At the r²SCAN + SOC + Boltzmann transport with a constant mean free path level, monoclinic Sn2Hg2Sr in C2/m (r2SCAN-relaxed structure, b < c < a) (remark: not checked against measurements) shows a transverse orbital magnetoresistance Δρ/ρ (averaged over three axes, with field times mean free path at 100 T nm) of 3.1 %, a transverse orbital magnetoresistance Δρ/ρ (averaged over three axes, with field times mean free path at 1000 T nm) of 93 %, a longitudinal orbital magnetoresistance Δρ/ρ (averaged over three axes, with field times mean free path at 100 T nm) of 1.3 % and a longitudinal orbital magnetoresistance Δρ/ρ (averaged over three axes, with field times mean free path at 1000 T nm) of 26 %.
According to r²SCAN + Boltzmann transport with a constant mean free path, BaGaGe in P63/mmc (r2SCAN structure) (remark: not checked against measurements) has a transverse orbital magnetoresistance Δρ/ρ (averaged over three axes, with field times mean free path at 100 T nm) of 0.94 %, a transverse orbital magnetoresistance Δρ/ρ (averaged over three axes, with field times mean free path at 1000 T nm) of 38 %, a longitudinal orbital magnetoresistance Δρ/ρ (averaged over three axes, with field times mean free path at 100 T nm) of 0.15 % and a longitudinal orbital magnetoresistance Δρ/ρ (averaged over three axes, with field times mean free path at 1000 T nm) of 6.6 %.
At the LDA level, Al,F-codoped monoclinic Hf0.5Zr0.5O2 (P21/c) with Al on 12.5% of cation sites and F on 6.25% of anion sites (zero stress, one Hf14Zr14Al4O60F4 special quasirandom structure (SQS)) shows a mean static permittivity (at fixed strain) of 17.5, a lowest principal static permittivity (at fixed strain) of 14.9, a middle principal static permittivity (at fixed strain) of 18.1 and a highest principal static permittivity (at fixed strain) of 19.5.
At the optB88-vdW//rev-vdW-DF2 level, the reaction 3 TiSi(s) + Si3H8(g) → 3 TiSi2(s) + 4 H2(g) (remark: not checked against measurements) shows an electronic reaction energy of -0.50 eV, a reaction free energy with each gas at 1 bar (200 °C) of -2.01 eV, a reaction free energy with each gas at 1 bar (300 °C) of -2.28 eV and a reaction free energy with each gas at 1 bar (400 °C) of -2.57 eV.
At the harmonic transition-state theory on RPBE//rev-vdW-DF2 level, the reaction Ir(hfac)* + H* → Ir* + Hhfac* on Ir(211) (Hhfac: hexafluoroacetylacetone (enol), hfac: hexafluoroacetylacetonate) (remark: the saddle is only one stage's, and another may be higher; DFT didn't follow the whole path) shows a log10 of the forward rate constant in s⁻¹ (200 °C, per site at unit coverages) of -5.0, a log10 of the forward rate constant in s⁻¹ (300 °C, per site at unit coverages) of -1.8, a log10 of the forward rate constant in s⁻¹ (400 °C, per site at unit coverages) of 0.5 and a log10 of the backward rate constant in s⁻¹ (300 °C, per site at unit coverages) of 3.0.
According to harmonic transition-state theory on rev-vdW-DF2, the reaction SiF* → F* + Si* on Si-terminated hexagonal MoSi2(10-11) (remark: this method missed its lab check on barriers) has a log10 of the forward rate constant in s⁻¹ (200 °C) of 1.8, a log10 of the forward rate constant in s⁻¹ (300 °C) of 3.7, a log10 of the forward rate constant in s⁻¹ (400 °C) of 5.0 and a log10 of the backward rate constant in s⁻¹ (300 °C, per site at unit coverages) of 4.6.
According to HSE06 on r²SCAN geometries, an O atom (neighbours Zn at 1.90 Å (which has 4 O), Zn at 1.95 Å (3 O), Zn at 2.03 Å (5 O), Zn at 2.06 Å (5 O); 3.19 Å from the defect) at an O vacancy holding one H (charge -1; as H on metal; the missing O was bonded to 1 In and 3 Zn; nearest metals Zn at 1.9 Å, Zn at 2.0 Å, Zn at 2.1 Å, In at 2.1 Å and Zn at 3.0 Å) in amorphous InZnO_x (In/Zn = 1/3) (remark: such values missed their lab check; a learned potential made the glass; it may ionize in a larger cell; metals trap two of the electrons, and in HSE06 such forms are almost never as stable as charge +1) has a quadrupole coupling C_Q of ¹⁷O of -2.18 MHz and a field-gradient asymmetry η of 0.23.
According to BEEF-vdW on rev-vdW-DF2 geometries, an ordered monolayer of the carboxylic acid C12H25NO2 (R-COOH → RCOO* + ½ H2, R = 11-aminoundecyl) on pristine (111) facet of Cu (surface density 3.64 molecules per nm², 1 in each cell) (remark: this kind of calculation missed its lab check; such changes were mostly too negative) has a change in work function on coating of -1.37 eV.
According to r²SCAN+rVV10, the band of the antisymmetric Ge-H stretch of GeH3 bonded to Si (one mode per cell) at the reacting site after the step GeH4(g) → GeH3* + H* (at the two atoms of one dimer (bare Si and bare Si)) on clean Si0.25Ge0.75(001)-2×1 (in-plane cell area of 2.5 nm²) (remark: not checked against measurements; this method's intensities are noisy on Si and Ge, and weak ones by twofold or more; the product may have lower forms) has an infrared intensity (per cell, field normal to the surface) of 0.1 km/mol.
At the r2SCAN level, an O atom (bonded to 4 In; to 3 In without the defect; 3.99 Å from the defect) at interstitial H (charge -1; as a hydroxyl; nearest metals Ga at 2.5 Å, In at 2.6 Å, In at 2.8 Å, In at 2.8 Å and In at 3.1 Å) in low-density amorphous InGaZnO4 (5.24 g/cm³) (remark: not checked against measurements; a learned potential made the glass; metals trap two of the electrons, and in HSE06 such forms are almost never as stable as charge +1; without the cell's charged background, about 0.2 eV higher per unit of positive charge; with the core hole its sign may differ) shows an initial-state O 1s binding-energy shift (relative to its element's mean in the defect-free film) of -0.16 eV and an initial-state O 1s binding-energy shift (relative to the same atom without the defect) of 0.20 eV.
At the ωB97M-V//PBE0-D3(BJ) level, the gas-phase reaction TiBr4 + SiH4 → TiHBr3 + SiH3Br (remark: not checked against measurements) shows an activation enthalpy at 298 K (one step, from separated reactants) of 123.2 kJ/mol, a Gibbs energy of activation at 298 K and 1 bar (one step, from separated reactants) of 160 kJ/mol, a Gibbs energy of activation at 500 K and 1 bar (one step, from separated reactants) of 186 kJ/mol and a Gibbs energy of activation at 700 K and 1 bar (one step, from separated reactants) of 213 kJ/mol.
According to r²SCAN+rVV10, the tetragonal P42/nmc phase of Hf0.5Zr0.5O2 with La (6.25% of cation sites) and Al (6.25% of cation sites), charge-balanced by vacancies on 3.12% of the O sublattice (zero stress, one Hf14Zr14La2Al2O62 special quasirandom structure (SQS)) (remark: not checked against measurements; the tetragonal cell is distorted, and is tetragonal only on average) has a shortest edge of the pseudocubic cell of 5.111 Å, a middle edge of the pseudocubic cell of 5.122 Å and a longest edge of the pseudocubic cell of 5.153 Å.
At the rev-vdW-DF2//r²SCAN+rVV10 level, the reaction O-H* + MoO2Cl2 → O-MoO2Cl* + HCl at a full inhibitor layer of 1,2,4-triazole (bound by triazole + OH* → C2H2N3* + H2O; 2.7 per nm²) on a-Al2O3 with a surface OH coverage of 7.2 per nm² (A = 1.11 nm² per cell) (remark: not checked against measurements; from a constrained structure, not a true saddle; one patch of a glass that a learned potential made; the slab has a lower form) shows a transition-state energy (relative to the separated reactants) of -0.17 eV and an activation barrier (from the adsorbed state) of 0.98 eV.
According to RPBE//rev-vdW-DF2, OH adsorbed on the Mo(110) surface precovered with 5.3 × 10^14 Cl atoms/cm² (in-plane cell area 1.12 nm²) (remark: the same calculation in rev-vdW-DF2 missed its lab check on clean surfaces) has a formation energy (against H2O(g) and H2(g)) of -0.52 eV and a change in adsorption energy from the clean surface (positive if weaker) of 0.36 eV.
At the PBE0-D3(BJ)//ωB97X-D3(BJ) level, the dissociation of RuCl2Br2 into RuCl2Br and Br in the gas phase (remark: not checked against measurements) shows a bond dissociation energy at 0 K of 1.97 eV.
At the ωB97M-V/C-PCM//B3LYP-D4 level, aqueous Si–Si bond cleavage in SiH(SiH3)2-SiH3 (a cluster model of silicon) by H2O with the assistance of H3PO4 (microsolvated by 3 extra waters, 1 mol/L etchant, associative route) (remark: this method missed its lab check) shows a Gibbs energy of the reactant complex relative to the separated reactants (25 °C) of 35.5 kJ/mol, a Gibbs energy of the intermediate relative to the separated reactants (adduct, 25 °C) of 156.8 kJ/mol, a Gibbs energy of the second transition state relative to the separated reactants (Si-Si breaks and H transfer, 25 °C) of 171.3 kJ/mol and a Gibbs energy of the product complex relative to the separated reactants (25 °C) of -18.6 kJ/mol.
At the ωB97M-V/SMD//B3LYP-D4 level, the transition state in the aqueous cleavage of the Mo-O bond of MoO2(OH)-OMoO2OH (a cluster model of MoO3) by water (3 further explicit waters, in pure water, hydrolysis; at this point: Mo-O breaks) shows a Mo-O Wiberg bond order (bond to the leaving group) of 0.07, an intrinsic atomic orbital charge on the central Mo of 1.95 e and an intrinsic atomic orbital charge on the leaving O of -0.75 e.
According to r²SCAN on r²SCAN+rVV10 geometries, a surface Hf atom (bonded to 6 O, and to Cl of the adsorbate; 1.8 Å below the adsorbate-free surface's top heavy atom; one of 3 alike) beside the adsorbed product of the step O-H* + MoCl5 → O-MoCl4* + HCl on hydroxylated (-111) face of monoclinic-phase HfO2 bearing 2.3 terminal and 2.3 bridging OH groups per square nanometer (θ = 0.76 nm⁻²) (remark: the product may have lower forms) has a Bader charge of Hf (ground state) of 2.63 e, a Bader charge of Hf (with the core hole, counting its charge) of 2.74 e and a range of the initial-state Hf 4f7/2 shifts over the like atoms (highest less lowest) of 0.10 eV.
According to harmonic transition-state theory on optB88-vdW//rev-vdW-DF2, SiHI2_ad → SiHI_ad + I_ad on δ-Ni2Si (100) (Ni-terminated, axes b < a < c) (remark: the same calculation in rev-vdW-DF2 missed its lab check on barriers; no saddle was found on the path; further bonds break past the saddle) has a log10 of the forward rate constant in s⁻¹ (200 °C) of 13.0, a log10 of the forward rate constant in s⁻¹ (300 °C) of 13.1, a log10 of the forward rate constant in s⁻¹ (400 °C) of 13.1 and a log10 of the backward rate constant in s⁻¹ (300 °C, per site at unit coverages) of 8.4.
According to r²SCAN+rVV10, EtOH adsorbed on bare Si0.5Ge0.5(100), with buckled dimers (p(2×2)) (undissociated, 0.82 molecules/nm²) (remark: one random arrangement of the alloy) has a shortest bond from adsorbate O to surface Si of 1.90 Å, a largest change in C-O bond length on adsorption of 0.057 Å and a largest change in O-H bond length on adsorption of 0.016 Å.
At the scalar-relativistic PBE0 level, an isolated pair of neutral C and Cr atoms (lowest electronic state found, classical scattering by the repulsive part of the potential, by centre-of-mass energy) (remark: not checked against measurements) shows a momentum-transfer cross section (at 100 eV) of 1.83 Å², a momentum-transfer cross section (at 300 eV) of 1.07 Å², a momentum-transfer cross section (at 1000 eV) of 0.483 Å² and a momentum-transfer cross section (at 3000 eV) of 0.194 Å².
At the r²SCAN-D4//PBE0-D3(BJ) level, the gas-phase reaction HfCl4(PMe3) → HfCl4 + PMe3 (remark: not checked against measurements) shows a bond dissociation enthalpy at 298 K of 97.4 kJ/mol.
According to B2GP-PLYP-D3(BJ)//ωB97X-D3(BJ), gaseous CHF2Cl (name: chlorodifluoromethane) (remark: not checked against measurements) has an adiabatic electron affinity (the anion is in loosely held pieces) of 0.54 eV.
According to CCSD(T)//ωB97X-D3(BJ), the gas-phase ion-pair formation e⁻ + Nb(OH)2 → Nb(OH)⁺ + OH⁻ + e⁻ (remark: not checked against measurements) has a thermochemical threshold energy at 0 K of 10.39 eV.
At the r2SCAN level, the Σ13 (510)[001] symmetric tilt grain boundary in C11b WSi2 (remark: not checked against measurements) shows a work of separation of 3.99 J/m².
According to PBE0-D3(BJ), the gas-phase reaction BCl2(dmp) → BCl2 + dmp (dmp: 3-dimethylaminopropyl) has a B-C distance to the leaving ligand in the reactant of 1.603 Å, a B-N distance to the leaving ligand in the reactant of 1.652 Å, a total Wiberg-Mayer bond order to the leaving ligand of 1.64, a Bader charge on the leaving ligand in the reactant of -0.54 e and an electronic dissociation energy to unrelaxed fragments of 656 kJ/mol.
According to a collision-limit estimate on r²SCAN-D4//PBE0-D3(BJ), the gas-phase reaction La(C5Me5)3 → La(C5Me5)2 + C5Me5 (remark: not checked against measurements; the functionals disagree widely) has a log10 of an upper bound on the high-pressure rate constant in s⁻¹ (200 °C) of -4.8, a log10 of an upper bound on the high-pressure rate constant in s⁻¹ (300 °C) of 0.2 and a log10 of an upper bound on the high-pressure rate constant in s⁻¹ (400 °C) of 3.7.
At the HSE06 level, an O vacancy in the interfacial region of orthorhombic Hf0.5Zr0.5O2(100) on amorphous SiO2 (a-SiO2 side, 2.1 Å from interface 2, site with 2 Si nearest neighbors) (remark: one site in one model; shallow levels aren't counted) shows a stable charge with the Fermi level at the VBM of orthorhombic Hf0.5Zr0.5O2 of 2 e and a stable charge with the Fermi level at the CBM of orthorhombic Hf0.5Zr0.5O2 of 0.00 e.
According to rev-vdW-DF2, cyclic C(C(CH2)2)CH(O)CHC(CH2)CHCH adsorbed on Ru(0001) has a shortest bond from adsorbate C to surface Ru of 2.13 Å, a shortest bond from adsorbate O to surface Ru of 1.98 Å, a longest C-C bond length within the adsorbate of 1.54 Å and a C-O bond length within the adsorbate of 1.42 Å.
According to harmonic transition-state theory on r²SCAN+rVV10//rev-vdW-DF2, the reaction RhCp(CO)2* → Rh(cyclo[CCHCHCHCH])(CO)2* + H* on Rh(111) precovered with 1.3 (Cp) per nm² (1.57 nm² cell) (remark: the same calculation in rev-vdW-DF2 missed its lab check on clean surfaces' barriers; the barrier may be too high, as the path starts above the reactants' lowest state; the slab's lower magnetic state isn't used; may be too fast, as any rise to the separated fragments isn't counted) has a log10 of the reaction probability per collision from the gas (300 °C, if the layer doesn't block it) of 0.0.
At the ωB97M-V//r²SCAN+rVV10 level, the reaction Zn(C2H5)2* → Zn vacancy + Zn(C2H5)2(g) at a top Zn atom (originally bonded to 5 F) on (110) ZnF2 (surface area of 1.65 nm² per cell) (remark: not checked against measurements; a state may be metastable) shows a desorption energy of the etch product of 0.69 eV.
According to r²SCAN+rVV10, columnar-ordered In-substituted wurtzite AlN (In on 16.7% of cation sites, filled columns parallel to the c axis) (Al40In8N48 cell at its equilibrium lattice parameters) has a mean Born effective charge of Al (perpendicular to c) of 2.56 e, a mean Born effective charge of Al (along c) of 2.65 e, a mean Born effective charge of In (perpendicular to c) of 2.64 e, a mean Born effective charge of In (along c) of 3.10 e, a mean Born effective charge of N (perpendicular to c) of -2.58 e and a mean Born effective charge of N (along c) of -2.72 e.